Relaxed structures from a DFT study of these cases:
- W on Ga's site with added H near the interface of amorphous Al2O3 on β-Ga2O3(-201)
- W on Ga's site near the interface of amorphous Al2O3 on β-Ga2O3(-201)

They can include metastable forms and reference structures, such as a clean host or a free molecule. Learned potentials proposed many of the starting structures, and made any amorphous part.

A periodic cell (Al48Ga59HO162W, charge +1, net moment 1 μB), relaxed in r2SCAN:
271
Lattice="10.5862 0 0 0.3246 10.5813 0 0 0 25.3893" pbc="T T T"
Al 0.457 9.917 0.03
Ga 5.971 8.666 0.132
Ga 3.682 6.645 0.217
Ga 9.879 2.239 0.348
Ga 7.828 0.127 0.423
Ga 1.692 4.221 0.449
O 3.381 4.843 0.824
O 5.45 6.928 0.791
O 7.604 9.062 1.046
O 0.986 2.656 1.091
O 0.397 5.5 1.073
O 4.767 9.939 1.106
O 9.59 0.454 1.184
O 3.885 1.898 1.24
O 6.211 4.003 1.157
O 8.39 6.12 1.162
O 6.655 1.419 1.268
O 2.615 7.68 1.283
O 10.493 8.478 1.307
O 1.853 10.417 1.312
O 8.824 3.372 1.414
Ga 6.468 5.87 2.016
Ga 4.35 3.749 2.082
Ga 2.089 1.587 2.226
Ga 1.046 7.174 2.239
Ga 8.7 8.009 2.183
Ga 3.219 9.263 2.162
Ga 5.08 0.779 2.415
Ga 7.28 2.885 2.476
Ga 9.395 4.935 2.472
Ga 10.854 10.1 2.627
O 4.952 5.293 3.13
O 2.778 3.196 3.165
O 7.134 7.342 3.16
O 3.331 0.374 3.295
O 5.518 2.514 3.333
O 9.906 6.705 3.255
O 7.678 4.625 3.353
O 2.083 6.022 3.424
O 4.298 8.18 3.415
O 1.503 8.821 3.402
O 0.645 1.061 3.49
O 9.274 9.431 3.457
O 6.464 10.247 3.515
O 8.334 1.759 3.604
O 10.534 3.923 3.571
Ga 3.796 6.486 3.942
Ga 6 8.522 4.004
Ga 7.809 0.088 4.144
Ga 10.025 2.253 4.131
Ga 1.675 4.348 4.058
Ga 3.219 0.52 5.143
Ga 9.771 6.884 5.122
Ga 5.403 2.646 5.184
Ga 7.579 4.769 5.192
Ga 1.404 8.954 5.238
O 4.915 0.963 5.726
O 9.281 5.209 5.725
O 0.865 7.281 5.737
O 7.091 3.09 5.767
O 3.087 9.437 5.75
O 4.256 3.839 5.947
O 1.52 4.488 5.926
O 3.686 6.605 5.856
O 8.627 8.061 5.936
O 5.881 8.703 5.892
O 7.71 0.262 5.988
O 2.093 1.716 5.958
O 9.902 2.386 5.983
O 6.435 5.957 5.953
O 10.816 10.165 5.978
Ga 4.872 5.389 6.932
Ga 1.922 6.239 6.94
Ga 7.077 7.495 6.945
Ga 4.123 8.347 6.922
Ga 0.532 1.135 6.965
Ga 8.143 2.015 6.987
Ga 2.709 3.252 6.96
Ga 10.33 4.142 6.955
Ga 9.256 9.587 6.974
Ga 6.284 10.48 6.955
O 2.549 7.789 7.944
O 9.345 0.782 7.998
O 6.59 1.438 8.018
O 0.962 2.906 7.977
O 8.787 3.548 8.006
O 3.135 5.032 7.976
O 0.375 5.655 7.992
O 5.293 7.119 7.974
O 7.482 9.237 7.975
O 4.755 9.879 7.976
O 1.564 0.075 8.207
O 3.748 2.192 8.214
O 5.907 4.342 8.239
O 8.119 6.437 8.196
O 10.285 8.529 8.215
Ga 3.27 0.491 8.724
Ga 7.63 4.759 8.713
Ga 1.396 8.971 8.745
Ga 5.437 2.644 8.759
Ga 9.815 6.849 8.784
Ga 9.217 0.941 9.846
Ga 0.85 3.063 9.823
Ga 2.979 5.2 9.828
Ga 5.183 7.288 9.829
Ga 7.354 9.394 9.83
O 0.326 1.398 10.396
O 2.55 3.503 10.396
O 6.882 7.706 10.384
O 9.036 9.849 10.408
O 4.659 5.623 10.491
O 1.812 6.424 10.542
O 5.875 0.001 10.64
O 3.143 0.628 10.592
O 5.33 2.805 10.643
O 10.336 4.281 10.64
O 7.593 4.864 10.596
O 4.004 8.473 10.579
O 1.233 9.153 10.61
O 8.094 2.136 10.708
O 9.677 7.016 10.651
Ga 3.519 2.292 11.519
Ga 5.914 4.585 11.481
Ga 1.331 0.324 11.642
Ga 8.816 3.694 11.62
Ga 2.409 7.952 11.569
Ga 6.51 1.527 11.667
Ga 0.345 5.842 11.694
Ga 7.97 6.7 11.669
Ga 10.066 8.798 11.67
Ga 4.657 9.95 11.655
O 1.99 1.871 12.6
O 6.432 6.067 12.585
O 2.86 9.678 12.649
O 10.691 10.347 12.626
O 4.733 1.165 12.72
O 4.148 3.742 12.736
O 8.525 8.225 12.663
O 6.785 3.316 12.785
O 1.55 4.827 12.801
O 9.178 5.413 12.757
O 0.62 7.587 12.773
O 5.655 8.835 12.848
O 7.521 0.475 12.884
O 9.787 2.669 12.879
O 3.292 7.015 12.913
H 4.997 3.408 13.093
Ga 9.231 0.979 13.357
Ga 0.934 3.158 13.381
Ga 5.13 7.12 13.439
Ga 7.325 9.358 13.421
W 3.352 5.234 13.74
Al 2.765 9.735 14.426
Al 4.645 1.199 14.534
Al 6.869 3.401 14.591
Al 9.122 5.509 14.582
Al 0.538 7.647 14.592
O 4.417 10.16 14.945
O 6.258 1.782 15.03
O 1.281 0.28 15.123
O 8.518 3.897 15.076
O 0.183 5.963 15.118
O 9.087 1.027 15.196
O 0.783 3.022 15.226
O 5.541 4.543 15.21
O 2.134 8.243 15.17
O 7.994 6.687 15.303
O 5.314 7.407 15.313
O 7.244 9.511 15.264
O 3.518 2.361 15.355
O 9.97 8.765 15.4
O 2.923 5.177 15.518
Al 1.823 1.74 16.02
Al 6.41 6.155 15.976
Al 7.281 0.68 16.131
Al 9.609 2.742 16.216
Al 5.531 9.062 16.154
Al 10.499 10.37 16.161
Al 4.071 3.827 16.282
Al 8.453 8.304 16.432
Al 1.26 5.142 16.546
Al 2.308 8.313 16.985
O 5.617 0.122 17.065
O 0.116 1.411 17.107
O 7.943 2.279 17.057
O 10.407 4.176 17.227
O 8.703 10.21 17.239
O 6.726 8.037 17.329
O 3.924 9.042 17.264
O 6.919 5.213 17.371
O 1.462 6.779 17.371
O 1.024 9.489 17.44
O 2.6 1.042 17.54
O 2.589 4.085 17.509
O 9.287 7.176 17.708
O 5.072 3.499 17.768
Al 4.069 0.122 17.932
Al 6.971 3.377 18.146
Al 1.066 0.446 18.292
Al 8.185 5.922 18.363
Al 0.295 7.396 18.721
Al 7.775 0.492 18.843
Al 3.755 4.086 18.819
Al 10.17 4.075 18.97
O 8.419 4.239 19.024
Al 6.597 8.237 19.117
O 6.619 1.873 19.183
O 10.676 5.72 19.576
O 2.079 7.893 19.624
O 4.354 0.423 19.674
O 4.132 5.55 19.69
O 7.451 6.773 19.722
O 4.898 8.319 19.717
O 7.526 9.591 19.71
O 9.13 0.658 19.896
O 0.438 2.844 19.879
O 10.279 8.568 19.93
O 1.153 0.158 19.957
O 3.455 2.895 20.064
Al 3.577 7.168 20.144
Al 5.203 2.034 20.296
Al 4.402 9.694 20.808
Al 10.506 1.242 20.92
Al 1.902 3.034 20.863
Al 1.214 9.09 20.858
Al 9.038 9.572 20.885
O 5.792 3.7 20.962
Al 0.308 5.798 21.329
Al 5.014 5.282 21.358
Al 7.969 6.466 21.4
O 1.643 4.633 21.69
O 9.223 5.21 21.843
O 4.073 6.846 21.822
O 2.902 9.403 21.772
O 8.631 8.001 21.929
O 10.587 10.21 21.928
O 5.392 1.45 21.987
O 1.539 1.782 21.981
O 0.896 7.304 22.005
O 6.393 6.217 22.086
O 5.534 9.294 22.092
O 9.474 2.181 22.24
O 8.134 10.52 22.322
Al 6.152 0.043 22.758
Al 5.595 3.112 22.771
O 4.281 4.387 22.777
Al 5.475 7.622 22.841
Al 8.878 3.708 22.905
Al 9.247 0.623 23.227
Al 2.64 4.737 23.186
O 7.181 3.681 23.492
Al 3.096 9.387 23.565
Al 1.73 1.692 23.701
Al 0.973 7.35 23.741
Al 8.619 8.264 23.681
O 6.911 7.941 24.001
O 3.051 0.506 24.11
O 2.059 3.381 24.162
O 2.185 6.111 24.224
O 9.86 7.016 24.241
O 4.261 8.137 24.199
O 1.518 8.932 24.265
O 0.226 1.004 24.37
O 5.263 2.395 24.414
O 9.749 4.119 24.411
O 9.403 9.704 24.41
O 6.199 10.477 24.512
O 8.253 1.651 24.681
Al 6.813 2.858 25.148
Al 4.485 0.948 25.151
Al 9.58 5.632 25.297

A periodic cell (Al48Ga59HO162W, charge +1, net moment 1 μB), relaxed in r2SCAN:
271
Lattice="10.5862 0 0 0.3246 10.5813 0 0 0 25.3893" pbc="T T T"
Al 0.453 9.925 0.025
Ga 5.966 8.672 0.122
Ga 3.677 6.647 0.21
Ga 9.877 2.242 0.348
Ga 7.825 0.133 0.418
Ga 1.69 4.222 0.451
O 3.379 4.846 0.82
O 5.447 6.931 0.78
O 7.601 9.065 1.035
O 0.984 2.657 1.09
O 0.397 5.504 1.07
O 4.763 9.94 1.102
O 9.588 0.456 1.179
O 3.882 1.9 1.239
O 6.21 4.007 1.157
O 8.39 6.125 1.161
O 6.651 1.421 1.265
O 2.613 7.68 1.28
O 10.491 8.478 1.303
O 1.85 10.417 1.311
O 8.824 3.374 1.414
Ga 6.462 5.873 2.011
Ga 4.346 3.75 2.083
Ga 2.085 1.587 2.228
Ga 1.046 7.171 2.237
Ga 8.697 8.01 2.176
Ga 3.218 9.261 2.159
Ga 5.077 0.777 2.411
Ga 7.278 2.886 2.476
Ga 9.394 4.933 2.471
Ga 10.853 10.097 2.624
O 4.95 5.294 3.128
O 2.775 3.196 3.165
O 7.13 7.343 3.152
O 3.328 0.369 3.295
O 5.515 2.511 3.334
O 9.908 6.7 3.254
O 7.679 4.623 3.357
O 2.082 6.019 3.429
O 4.294 8.175 3.418
O 1.502 8.815 3.4
O 9.27 9.428 3.449
O 0.641 1.059 3.487
O 6.461 10.243 3.512
O 8.333 1.756 3.601
O 10.534 3.921 3.573
Ga 3.796 6.481 3.95
Ga 5.998 8.518 4.004
Ga 7.807 0.085 4.137
Ga 10.023 2.252 4.133
Ga 1.674 4.345 4.067
Ga 3.22 0.503 5.147
Ga 9.782 6.863 5.122
Ga 5.404 2.632 5.188
Ga 7.586 4.754 5.2
Ga 1.412 8.933 5.237
O 4.917 0.945 5.727
O 9.289 5.193 5.734
O 0.874 7.262 5.747
O 7.096 3.072 5.764
O 3.093 9.417 5.757
O 1.524 4.475 5.938
O 3.689 6.589 5.868
O 8.633 8.038 5.933
O 5.884 8.686 5.895
O 7.716 0.241 5.982
O 2.095 1.701 5.96
O 9.907 2.374 5.987
O 4.256 3.823 5.954
O 6.435 5.943 5.951
O 10.825 10.147 5.968
Ga 4.879 5.369 6.941
Ga 7.084 7.472 6.945
Ga 4.127 8.328 6.935
Ga 0.536 1.116 6.961
Ga 8.148 2 6.989
Ga 2.71 3.235 6.969
Ga 10.33 4.127 6.973
Ga 1.929 6.219 6.956
Ga 9.264 9.567 6.959
Ga 6.289 10.454 6.953
O 9.359 0.756 7.983
O 6.598 1.407 8.003
O 0.966 2.891 7.992
O 8.785 3.535 8.012
O 3.14 5.014 8
O 0.385 5.638 8.016
O 5.297 7.1 7.988
O 2.556 7.765 7.967
O 7.491 9.207 7.97
O 4.759 9.857 7.985
O 1.571 0.055 8.204
O 3.752 2.174 8.214
O 5.918 4.315 8.227
O 8.118 6.41 8.2
O 10.291 8.511 8.207
Ga 3.275 0.476 8.73
Ga 5.451 2.617 8.742
Ga 1.399 8.955 8.746
Ga 7.627 4.737 8.753
Ga 9.809 6.835 8.779
Ga 9.249 0.897 9.829
Ga 0.864 3.042 9.843
Ga 7.375 9.339 9.823
Ga 3.021 5.158 9.859
Ga 5.202 7.228 9.85
O 0.354 1.363 10.389
O 2.569 3.466 10.427
O 6.897 7.66 10.399
O 9.059 9.806 10.391
O 4.705 5.565 10.505
O 3.162 0.586 10.598
O 5.377 2.718 10.613
O 7.579 4.846 10.624
O 9.698 6.986 10.648
O 1.251 9.116 10.612
O 6.218 10.508 10.639
O 8.123 2.079 10.662
O 10.344 4.234 10.692
O 1.88 6.365 10.67
O 4.02 8.375 10.676
Ga 3.604 2.264 11.535
Ga 1.353 0.305 11.627
Ga 6.552 1.469 11.63
Ga 5.883 4.477 11.599
Ga 2.402 7.937 11.628
Ga 8.773 3.634 11.66
Ga 0.325 5.806 11.708
Ga 7.968 6.637 11.672
Ga 10.063 8.773 11.663
Ga 4.681 9.91 11.672
O 2.045 1.839 12.614
O 10.708 10.315 12.626
O 4.765 1.094 12.692
O 7.02 3.265 12.716
O 4.367 3.701 12.671
O 6.463 5.998 12.653
O 8.527 8.182 12.66
O 2.85 9.664 12.668
O 9.216 5.407 12.77
O 0.62 7.582 12.784
O 7.533 0.411 12.867
O 9.816 2.604 12.874
O 1.551 4.78 12.866
O 5.636 8.756 12.872
O 3.15 7.09 13.238
Ga 9.229 0.931 13.361
Ga 0.935 3.07 13.401
Ga 7.312 9.303 13.417
Ga 5.124 7.02 13.457
W 3.363 4.926 13.583
H 2.796 7.51 14.082
Al 2.744 9.861 14.433
Al 4.65 1.251 14.495
Al 6.877 3.405 14.506
Al 9.124 5.518 14.586
Al 0.464 7.697 14.595
O 4.406 10.212 14.938
O 6.267 1.801 14.989
O 1.254 0.365 15.131
O 8.515 3.91 15.07
O 10.766 6.006 15.108
O 2.099 8.322 15.147
O 9.069 1.048 15.197
O 0.783 3.073 15.243
O 5.591 4.559 15.157
O 3.514 2.389 15.342
O 7.999 6.706 15.302
O 5.307 7.388 15.307
O 7.229 9.515 15.257
O 2.991 5.284 15.417
O 9.939 8.815 15.408
Al 6.417 6.129 15.938
Al 1.827 1.807 16.046
Al 7.265 0.711 16.117
Al 5.529 9.075 16.138
Al 9.592 2.784 16.219
Al 4.066 3.907 16.201
Al 10.455 10.42 16.194
Al 8.424 8.333 16.438
Al 1.284 5.18 16.487
O 5.615 0.152 17.049
Al 2.299 8.352 17.004
O 0.096 1.456 17.125
O 7.932 2.299 17.057
O 10.405 4.226 17.209
O 3.917 9.074 17.241
O 8.693 10.242 17.235
O 1.453 6.818 17.342
O 6.716 8.081 17.329
O 2.582 4.133 17.436
O 6.912 5.241 17.366
O 1.019 9.536 17.427
O 2.595 1.08 17.545
O 5.055 3.549 17.708
O 9.275 7.207 17.703
Al 4.07 0.158 17.915
Al 6.952 3.412 18.119
Al 1.058 0.489 18.293
Al 8.176 5.949 18.356
Al 0.282 7.414 18.712
Al 7.759 0.535 18.835
Al 3.739 4.114 18.762
Al 10.167 4.107 18.949
O 8.415 4.266 19.009
Al 6.59 8.269 19.112
O 6.591 1.912 19.165
O 10.675 5.748 19.567
O 2.075 7.927 19.594
O 4.343 0.446 19.663
O 4.11 5.567 19.665
O 7.443 6.802 19.714
O 4.887 8.344 19.702
O 7.515 9.627 19.703
O 9.117 0.691 19.889
O 0.432 2.873 19.863
O 10.273 8.594 19.918
O 1.143 0.186 19.953
O 3.441 2.926 20.018
Al 3.569 7.188 20.122
Al 5.184 2.063 20.285
Al 1.899 3.061 20.844
Al 1.206 9.116 20.847
Al 4.392 9.716 20.797
Al 10.496 1.27 20.913
Al 9.028 9.6 20.874
O 5.775 3.72 20.957
Al 4.996 5.3 21.342
Al 0.299 5.818 21.322
Al 7.958 6.487 21.391
O 1.633 4.652 21.684
O 9.214 5.23 21.835
O 4.063 6.865 21.8
O 2.892 9.423 21.761
O 8.624 8.022 21.919
O 10.577 10.233 21.918
O 5.377 1.47 21.976
O 1.539 1.81 21.967
O 0.892 7.325 21.993
O 6.38 6.232 22.072
O 5.525 9.312 22.08
O 9.47 2.202 22.237
O 8.124 10.544 22.315
Al 6.141 0.063 22.748
Al 5.585 3.132 22.765
O 4.268 4.405 22.768
Al 5.466 7.639 22.828
Al 8.871 3.728 22.9
Al 9.239 0.64 23.221
Al 2.627 4.749 23.181
O 7.173 3.694 23.486
Al 3.091 9.4 23.556
Al 1.724 1.706 23.689
Al 0.97 7.365 23.73
Al 8.614 8.277 23.673
O 6.904 7.953 23.988
O 3.044 0.52 24.102
O 2.05 3.393 24.158
O 2.181 6.126 24.216
O 9.857 7.029 24.233
O 4.255 8.148 24.188
O 1.514 8.946 24.257
O 0.222 1.016 24.362
O 5.257 2.409 24.409
O 9.741 4.135 24.406
O 9.399 9.716 24.401
O 6.19 10.489 24.503
O 8.249 1.662 24.678
Al 4.479 0.959 25.144
Al 6.809 2.868 25.142
Al 9.581 5.646 25.293

A periodic cell (Al48Ga59HO162W, charge +1, net moment 1 μB), relaxed in r2SCAN:
271
Lattice="10.5862 0 0 0.3246 10.5813 0 0 0 25.3893" pbc="T T T"
Al 0.457 9.916 0.031
Ga 5.971 8.667 0.136
Ga 3.683 6.641 0.22
Ga 7.827 0.129 0.423
Ga 9.881 2.236 0.351
Ga 1.692 4.219 0.449
O 3.382 4.84 0.819
O 5.452 6.926 0.786
O 7.607 9.061 1.041
O 0.988 2.653 1.085
O 0.401 5.5 1.069
O 4.767 9.939 1.103
O 9.591 0.453 1.18
O 3.884 1.897 1.24
O 6.208 4.006 1.161
O 8.393 6.12 1.159
O 6.656 1.422 1.264
O 2.614 7.679 1.278
O 10.494 8.476 1.302
O 1.852 10.414 1.309
O 8.816 3.374 1.4
Ga 6.465 5.868 2.018
Ga 4.348 3.748 2.084
Ga 2.087 1.585 2.228
Ga 1.047 7.17 2.238
Ga 8.7 8.007 2.18
Ga 3.218 9.26 2.163
Ga 5.076 0.779 2.417
Ga 7.278 2.886 2.479
Ga 9.392 4.933 2.47
Ga 10.854 10.097 2.627
O 4.949 5.293 3.128
O 2.774 3.195 3.161
O 7.133 7.342 3.153
O 3.327 0.369 3.295
O 5.515 2.511 3.331
O 9.907 6.701 3.251
O 7.678 4.624 3.351
O 2.083 6.018 3.422
O 4.297 8.174 3.412
O 1.503 8.816 3.4
O 9.273 9.427 3.45
O 0.643 1.06 3.484
O 6.465 10.243 3.505
O 8.338 1.754 3.592
O 10.533 3.917 3.562
Ga 3.795 6.482 3.948
Ga 5.999 8.52 4.002
Ga 7.808 0.086 4.136
Ga 10.024 2.251 4.133
Ga 1.672 4.345 4.061
Ga 3.213 0.513 5.147
Ga 9.772 6.874 5.119
Ga 5.397 2.642 5.185
Ga 7.575 4.764 5.195
Ga 1.404 8.941 5.238
O 4.912 0.955 5.718
O 7.092 3.078 5.75
O 9.28 5.2 5.72
O 0.865 7.27 5.739
O 3.086 9.426 5.75
O 4.243 3.834 5.936
O 1.512 4.48 5.927
O 6.423 5.958 5.929
O 3.679 6.598 5.858
O 8.626 8.05 5.931
O 5.879 8.703 5.886
O 7.712 0.252 5.977
O 2.085 1.71 5.955
O 9.898 2.381 5.982
O 10.818 10.158 5.966
Ga 4.869 5.38 6.927
Ga 1.92 6.226 6.948
Ga 7.07 7.485 6.937
Ga 4.119 8.342 6.929
Ga 6.281 10.468 6.948
Ga 0.53 1.125 6.965
Ga 8.14 2.012 6.984
Ga 2.702 3.245 6.961
Ga 10.318 4.135 6.961
Ga 9.255 9.582 6.96
O 9.351 0.77 7.984
O 6.588 1.421 7.993
O 0.949 2.897 7.981
O 8.774 3.548 8.003
O 3.128 5.018 7.98
O 0.368 5.647 7.998
O 5.295 7.118 7.962
O 2.548 7.772 7.955
O 7.486 9.226 7.966
O 4.749 9.877 7.975
O 1.566 0.064 8.208
O 3.737 2.188 8.21
O 5.913 4.32 8.194
O 8.103 6.42 8.186
O 10.288 8.526 8.202
Ga 3.269 0.49 8.74
Ga 5.439 2.631 8.733
Ga 7.612 4.747 8.744
Ga 1.399 8.961 8.748
Ga 9.794 6.851 8.753
Ga 9.236 0.915 9.832
Ga 0.832 3.048 9.828
Ga 3.009 5.165 9.843
Ga 5.19 7.266 9.825
Ga 7.367 9.374 9.82
O 0.342 1.371 10.398
O 2.512 3.497 10.43
O 4.699 5.596 10.435
O 6.884 7.696 10.384
O 9.054 9.824 10.396
O 3.15 0.629 10.607
O 5.359 2.743 10.595
O 7.553 4.864 10.61
O 1.819 6.348 10.608
O 9.671 7.009 10.626
O 4.009 8.442 10.598
O 1.254 9.112 10.614
O 6.209 10.546 10.633
O 8.106 2.1 10.659
O 10.305 4.236 10.682
Ga 1.37 0.298 11.615
Ga 6.523 1.512 11.626
Ga 3.583 2.347 11.556
Ga 5.841 4.515 11.577
Ga 0.277 5.818 11.631
Ga 2.432 7.893 11.604
Ga 4.668 9.94 11.646
Ga 8.73 3.659 11.662
Ga 7.947 6.673 11.651
Ga 10.081 8.786 11.657
O 2.035 1.844 12.618
O 4.256 3.857 12.555
O 6.458 6.047 12.627
O 10.718 10.329 12.626
O 4.75 1.159 12.697
O 6.974 3.292 12.706
O 8.54 8.209 12.656
O 2.871 9.635 12.653
O 9.174 5.437 12.761
O 0.655 7.572 12.761
O 7.524 0.456 12.863
O 9.781 2.63 12.877
O 3.361 6.887 12.899
O 5.664 8.834 12.868
O 1.371 4.849 13.037
Ga 9.224 0.947 13.339
Ga 0.915 3.024 13.403
Ga 7.342 9.35 13.414
Ga 5.197 7.13 13.499
W 3.633 5.167 13.764
H 0.962 5.292 13.852
Al 2.773 9.761 14.419
Al 4.631 1.268 14.492
Al 6.775 3.444 14.487
Al 9.052 5.554 14.574
Al 0.553 7.69 14.568
O 4.416 10.218 14.931
O 6.253 1.81 15.011
O 5.295 4.423 15.018
O 0.185 5.972 15.044
O 1.273 0.284 15.133
O 8.426 3.951 15.075
O 9.084 1.038 15.188
O 0.732 2.987 15.236
O 2.152 8.261 15.156
O 8.035 6.811 15.331
O 7.245 9.555 15.265
O 3.458 2.323 15.379
O 5.312 7.505 15.362
O 10.005 8.809 15.386
O 2.872 5.101 15.503
Al 7.292 0.718 16.1
Al 1.805 1.738 16.051
Al 5.497 9.184 16.113
Al 10.537 10.409 16.14
Al 9.584 2.767 16.186
Al 6.512 6.529 16.209
Al 4.011 3.815 16.266
Al 8.529 8.399 16.452
Al 1.314 5.14 16.573
Al 2.318 8.333 16.97
O 5.616 0.151 17.08
O 0.108 1.415 17.119
O 7.952 2.275 17.062
O 10.406 4.208 17.203
O 8.705 10.212 17.23
O 6.929 5.267 17.341
O 6.743 8.031 17.343
O 3.923 9.083 17.259
O 1.469 6.796 17.353
O 1.026 9.494 17.442
O 2.582 1.053 17.575
O 2.567 4.081 17.564
O 5.078 3.534 17.732
O 9.306 7.21 17.711
Al 4.063 0.152 17.952
Al 6.965 3.386 18.12
Al 1.048 0.447 18.312
Al 8.23 5.924 18.371
Al 0.317 7.415 18.723
Al 7.78 0.517 18.832
Al 3.779 4.098 18.82
Al 10.182 4.071 18.95
O 8.424 4.236 18.993
Al 6.607 8.243 19.146
O 6.614 1.892 19.175
O 10.666 5.726 19.563
O 2.08 7.887 19.626
O 4.362 0.433 19.691
O 4.157 5.561 19.689
O 7.471 6.775 19.721
O 4.902 8.326 19.716
O 7.535 9.606 19.698
O 9.14 0.67 19.884
O 0.449 2.846 19.867
O 10.285 8.577 19.933
O 1.159 0.155 19.973
O 3.479 2.905 20.066
Al 3.583 7.171 20.149
Al 5.215 2.046 20.309
Al 4.403 9.701 20.816
Al 10.512 1.249 20.926
Al 1.915 3.038 20.851
Al 1.216 9.09 20.872
Al 9.044 9.585 20.885
O 5.807 3.709 20.972
Al 0.312 5.8 21.32
Al 5.024 5.288 21.364
Al 7.978 6.473 21.406
O 1.653 4.639 21.677
O 9.228 5.212 21.836
O 4.079 6.851 21.823
O 2.906 9.401 21.777
O 8.633 8.011 21.929
O 10.586 10.217 21.93
O 5.401 1.459 21.995
O 1.544 1.793 21.976
O 0.896 7.307 22.001
O 6.4 6.228 22.084
O 5.545 9.298 22.088
O 9.478 2.187 22.237
O 8.137 10.533 22.312
Al 6.158 0.049 22.761
Al 5.603 3.12 22.782
O 4.286 4.393 22.778
Al 5.48 7.63 22.846
Al 8.883 3.712 22.907
Al 9.247 0.629 23.23
Al 2.643 4.74 23.182
O 7.187 3.69 23.5
Al 3.098 9.39 23.573
Al 1.732 1.696 23.699
Al 0.975 7.351 23.739
Al 8.622 8.265 23.685
O 6.914 7.944 24.001
O 3.055 0.511 24.107
O 2.06 3.385 24.157
O 2.189 6.115 24.217
O 9.862 7.016 24.236
O 4.265 8.143 24.199
O 1.517 8.934 24.261
O 0.229 1.005 24.365
O 5.27 2.401 24.42
O 9.759 4.125 24.405
O 9.404 9.706 24.405
O 6.202 10.479 24.511
O 8.257 1.651 24.675
Al 4.489 0.951 25.153
Al 6.821 2.862 25.158
Al 9.584 5.633 25.296
